Cs2Ba2PuO6 [C2/m] / r2SCAN+U / formation energy from the elements: -2.6 eV atom⁻¹
ordered Hf₀.₇₅Ti₀.₂₅Al₂ [R3m] / DFT (r2SCAN) / formation energy from the elements: -0.5 eV atom⁻¹
Li₂CaZrSe₄ [P2/m] / DFT (r2SCAN) / formation energy from the elements: -1.7 eV atom⁻¹
TlPt₂S₃ [R3̄m] / r2SCAN+rVV10 / formation energy from the elements: -0.5 eV atom⁻¹
NiCuGe [P4/nmm] / DFT (r2SCAN) / formation energy from the elements: -0.1 eV atom⁻¹
Mg₂Ag₅In₅ [Pmmm] / DFT (r2SCAN) / formation energy from the elements: 0.1 eV atom⁻¹
ZrTiRu [Imma] / DFT (r2SCAN) / formation energy from the elements: -0.5 eV atom⁻¹
Ti₄Pd₁₅Au [P4/mmm] / DFT (r2SCAN) / formation energy from the elements: -0.6 eV atom⁻¹